DFT results

Ra2AsI (space group R-3m) / PBEsol / electron effective mass 0.44 m0
Ba3Fe2O5Te (space group P4/mmm), neutral O vacancy defect (Vac_O) (site 1 of 2), relative to the pure elements, supercell of 33 atoms / r²SCAN (remark: not the ground state) / energy of formation 3.26 eV
TiNb2Mo4Al (space group R-3m), neutral Al-on-Mo antisite (14-fold site), 32-atom cell, from the pure elements / LDA (remark: doubtful: it includes the strain energy of another functional's geometry) / energy of formation -0.48 eV
calcium-intercalated graphite (CaC6), (10-10) slab, t_film = 5.0 Å / r²SCAN / mean nearest-neighbour distance 1.539 Å / slab thickness d between the centres of the outermost atoms 5.506 Å / shortest interatomic distance 1.288 Å
BaPtAl2 (space group Cmcm), neutral Ba vacancy, 32-atom cell, from the pure elements / MACE-MPA-0 (machine-learned potential) / energy of formation 2.10 eV
InGa2P3 (space group Pmn21), neutral Ga on the P site (Ga_P) (next to 4 Ga), 24-site supercell / PBEsol+D3(BJ) (remark: doubtful: the moment doesn't fit the electron count, so bands are partly filled on this k-mesh) / total spin moment m_s of the cell 0.777 μB / largest local spin magnetic moment μ_spin 0.094 μB
Mg2RhAu (space group P4/mmm) / HSE06 / electronic density of states near the Fermi level (within about 0.4 eV) 0.226 states/eV per atom
U2Co2Al (space group P4/mbm), (100) surface, 10.5 Å film / LDA / net spin moment 0.31 Bohr magnetons per atom
FeNi5W2 (space group I4/mmm) / MACE-MPA-0 (machine-learned potential) / Debye temperature from elastic constants 393.5 K
AgCuTl2Cl6 (space group I4/mmm), neutral Cl vacancy defect (Vac_Cl) (site 2 of 2), relative to the pure elements, supercell of 30 atoms / BLYP (remark: doubtful: it includes the strain energy of another functional's geometry) / energy of formation 0.29 eV
Hf2ZrS2Se4 (space group C2/m) / GLLB-SC / theoretical smallest valence-to-conduction band gap at the same k-point 1.534 eV
Sc8MnFeAl6 (space group I4/mmm) / PBEsol / net spin moment 0.04 Bohr magnetons per atom
rhombohedral sodium azide(10-10) surface, t_film = 10.5 Å / HSE03 / theoretical E_gap 2.41 eV
Al3Sc6InGa2N12 (space group P-1) / PBEsol / orientationally averaged effective hole mass (harmonic average) 0.630 m0 / alloy formation enthalpy from the P2/m parent compounds AlSc2InN4 and AlSc2GaN4 6.588 meV/atom
Zr10Ga6C (space group P-31m), substitutional Ti impurity at the Zr site (Ti_Zr) (site 3 of 3), Ti doping level: 10% / BEEF-vdW / electronic density of states near the Fermi level (within about 0.4 eV) 0.857 states/eV per atom
TaNb3C2 (space group Pmn21) / PET-OMat-S (machine-learned potential) / formation energy -0.54 eV/atom
TaNbN2(10-10) surface (space group P-62m), t_film = 14.6 Å / r²SCAN / mean nearest-neighbour distance 2.180 Å / slab thickness d between the centres of the outermost atoms 13.13 Å / shortest interatomic distance 2.035 Å
Ti5Cu3Al2 (space group P3m1), neutral Al on the Ti site (Al_Ti) (site 2 of 5), relative to the pure elements, supercell of 40 atoms / PBEsol / energy of formation -1.06 eV
Si6C (space group I-4m2), substitutional Ge impurity at the Si site (Ge_Si) (site 4 of 7), Ge doping level: 8.33% / r²SCAN / electronic density of states near the Fermi level (within about 0.4 eV) 0.038 states/eV per atom
SnHgS2(11-20) surface (space group P-3m1), t_film = 10.9 Å / PBEsol / E_vac − E_F 4.70 eV
LaCrCl3F3 (space group Fmm2) / r2SCAN+rVV10 / net spin moment 0.38 Bohr magnetons per atom
IrPTe (space group Pca21) / PBEsol / electron effective mass 0.55 m0
TiMo2(110) surface (space group I4/mmm), t_film = 8.8 Å / EAM (force field) / γ_surf 1.87 J/m2
Pb2RuBiO6(001) surface (space group P21/c), t_film = 8.3 Å / PBEsol (remark: not the ground state) / electronic density of states near the Fermi level (within about 0.2 eV) 0.259 states/eV per atom / spin polarization P close to the Fermi level 28.18 % / largest local spin magnetic moment μ_spin 1.289 μB
Nb3Si2 (space group P4/mbm), substitutional Sb impurity at the Si site (Sb_Si), 1 of 12 replaced / LDA / electronic density of states near the Fermi level (within about 0.4 eV) 0.624 states/eV per atom
cesium monouranate(100) surface (space group I4/mmm), t_film = 8.7 Å / PBEsol+U / γ_surf 0.48 J/m2
TiTa2NbC4 (space group P4mm), (110) surface, 4.4 Å film / HSEsol (remark: doubtful: it includes the strain energy of another functional's geometry) / γ_surf 2.11 J/m2
Hf2Co4Ga3 (space group C2/m), (001) surface, 7.8 Å film / PET-OMat-S (machine-learned potential) / γ_surf 1.13 J/m2
V2IrC (space group P63/mmc), neutral vanadium on the Ir site, relative to the pure elements, supercell of 32 atoms / r²SCAN / energy of formation 0.62 eV
Ti2Nb(001) surface (space group I4/mmm), t_film = 8.7 Å / r²SCAN / electronic density of states near the Fermi level (within about 0.2 eV) 1.685 states/eV per atom
TaNb2WC4(11-20) surface (space group R3m), t_film = 7.8 Å / HSE06 / E_vac − E_F 3.96 eV
Sr2RhPt3Si4 (space group P-4m2), neutral interstitial Pt (Pt_i), 30-site supercell / r²SCAN (remark: doubtful: the result may have an error that comes from the set-up or the analysis) / max. displacement of host atoms 1.897 Å